rMS-RPBEl gives In substituting for Al (site 1 of 2) in Ga3Al4P7 in Imm2 (1 in 8) (remark: doubtful: it includes the strain energy of another functional's geometry) a ΔE_sub of 1.01 eV.